First-principles data

1. trigonal HfZrSe3Te (space group P3m1), Te-site Bi (BiTe), sublattice concentration 1/4: r²SCAN density of states within about 0.4 eV of the Fermi energy 0.222 states/eV per atom
2. trigonal NbSi3C4 (space group P3m1), neutral Si vacancy (VSi) (site 1 of 3), 32-site supercell: GGA-PBEsol density of states within about 0.4 eV of the Fermi energy 0.299 states/eV per atom
3. VO2(R), O-site Cl (Cl_O), sublattice concentration 1/16: GGA-PBE density of states within about 0.4 eV of the Fermi energy 0.672 states/eV per atom
4. rhombohedral HfZrC2 (space group R-3m), C-site Cl (ClC), sublattice concentration 1/14: GGA-PBEsol density of states within about 0.4 eV of the Fermi energy 0.194 states/eV per atom
5. orthorhombic Ti3TaAl8 (space group Imm2), neutral Ti vacancy (VTi) (site 3 of 3), 24-site supercell: GGA-PBEsol density of states within about 0.4 eV of the Fermi energy 0.449 states/eV per atom
6. hexagonal TaC (space group P63mc), neutral C vacancy (VC) (site 1 of 2), 32-site supercell: GGA-PBEsol density of states within about 0.4 eV of the Fermi energy 0.411 states/eV per atom
7. SrInCdSb2 (space group P3m1), Sn substituting for Sb (next to 1 Cd and 3 In), 25% Sn: PBEsol+D3(BJ) density of states within about 0.4 eV of the Fermi energy 0.248 states/eV per atom
8. orthorhombic MoReS2Te2 (space group Imm2), S-site As (AsS) (next to 2 Mo and 1 Re), 25% As-doped: GGA-PBE (remark: doubtful: the average over energy may be far from the value at the Fermi level itself, and can even change the other way) density of states within about 0.4 eV of the Fermi energy 0.528 states/eV per atom
9. 9R Li (space group R-3m), Cd substituting for Li (site 2 of 2), 1 in 48: GGA-PBEsol density of states within about 0.4 eV of the Fermi energy 0.439 states/eV per atom
10. face-centered cubic Tc: LAK density of states within about 0.4 eV of the Fermi energy 0.967 states/eV per atom
11. rhombohedral BiMnO3 (space group R3c): AM05 density of states within about 0.4 eV of the Fermi energy 0.172 states/eV per atom, spin polarization near E_F 59.56 %, largest local spin magnetic moment μ_spin 3.628 μB [experiment: BiMnO3 (monoclinic perovskite, C2): ordered moment 3.2 μB (for Mn, 20 K, neutron powder diffraction)]
12. cubic La4Mg3Zn (space group Im-3m): GGA-PBEsol density of states within about 0.4 eV of the Fermi energy 0.964 states/eV per atom
13. orthorhombic Ta2WTiSi4 (space group Pmm2): LDA density of states within about 0.4 eV of the Fermi energy 0.497 states/eV per atom
14. orthorhombic Ag11CuSn4 (space group Pmm2): GGA-PBE density of states within about 0.4 eV of the Fermi energy 0.256 states/eV per atom
15. monoclinic TaAl4 (space group C2/m): GGA-PBEsol density of states within about 0.4 eV of the Fermi energy 0.507 states/eV per atom
16. monoclinic SnPbSi4C3Ge3 (space group Cm): GGA-PBE density of states within about 0.4 eV of the Fermi energy 0.291 states/eV per atom
17. monoclinic W3MoN4 (space group Cm): GGA-PBE density of states within about 0.4 eV of the Fermi energy 0.539 states/eV per atom
18. GdPd2P2 (space group I4/mmm), Pt substituting for Pd, 1 in 10: r²SCAN density of states within about 0.4 eV of the Fermi energy 0.289 states/eV per atom, spin polarization near E_F -3.64 %, net magnetic moment of the simulation cell (spin only) 34.99 μB, largest local spin magnetic moment μ_spin 7.035 μB
19. nickeline (NiAs) (space group P63/mmc): r²SCAN density of states within about 0.4 eV of the Fermi energy 0.510 states/eV per atom
20. monoclinic Sn4SiGe3 (space group Pm), neutral Sn vacancy (VSn) (site 1 of 4), 32-site supercell: r²SCAN density of states within about 0.4 eV of the Fermi energy 0.265 states/eV per atom
21. C15 HfZn2 (space group Fd-3m): BLYP (remark: doubtful) density of states within about 0.4 eV of the Fermi energy 0.915 states/eV per atom
22. orthorhombic FeCoPdNi (space group Pmmm): r²SCAN density of states within about 0.4 eV of the Fermi energy 0.538 states/eV per atom, spin polarization near E_F -53.83 %, largest local spin magnetic moment μ_spin 3.295 μB
23. orthorhombic Mg3Ni18Pt2B6 (space group Immm), closely spaced impurity pair: GGA-PBE (remark: doubtful) density of states within about 0.4 eV of the Fermi energy 0.714 states/eV per atom
24. trigonal Pt2SSe3 (space group P3m1), Se-site Cl (ClSe) (site 1 of 6), sublattice concentration 1/18: GFN1-xTB (tight binding) density of states within about 0.4 eV of the Fermi energy 0.331 states/eV per atom
25. trigonal ZrTe2 (space group P-3m1), neutral native Zr interstitial (Zr_i), 27-atom simulation cell, +1% equibiaxial strain parallel to (0001): LDA density of states within about 0.4 eV of the Fermi energy 0.412 states/eV per atom
26. PtCoO2 delafossite, Co-site Cu (CuCo), 14.3% Cu-doped: GGA-PBEsol density of states within about 0.4 eV of the Fermi energy 0.363 states/eV per atom, spin polarization near E_F -15.48 %, largest local spin magnetic moment μ_spin 0.638 μB
27. CrMoN2 (space group P63/mmc): revPBE density of states within about 0.4 eV of the Fermi energy 0.610 states/eV per atom
28. IrCuAl4 (space group R-3m): GGA-PBEsol density of states within about 0.4 eV of the Fermi energy 0.366 states/eV per atom
29. hexagonal Ba3C (space group P63/mcm), Ba-site Zr (ZrBa), 16.7% Zr-doped: RPBE density of states within about 0.4 eV of the Fermi energy 1.014 states/eV per atom
30. rhombohedral In2AsSb (space group R-3m), neutral In vacancy (VIn), 28-site supercell: GGA-PBE density of states within about 0.4 eV of the Fermi energy 0.457 states/eV per atom
31. trigonal Pt4SSe6Te (space group P3m1), Se-site Cl (ClSe) (site 3 of 6), sublattice concentration 1/24: GFN1-xTB (tight binding) density of states within about 0.4 eV of the Fermi energy 0.364 states/eV per atom
32. cubic Cu3Ni (space group Pm-3m), Cu-site Mn (MnCu), 8.33% Mn-doped: WC density of states within about 0.4 eV of the Fermi energy 0.469 states/eV per atom, spin polarization near E_F -2.56 %, net magnetic moment of the simulation cell (spin only) 4.362 μB, largest local spin magnetic moment μ_spin 3.350 μB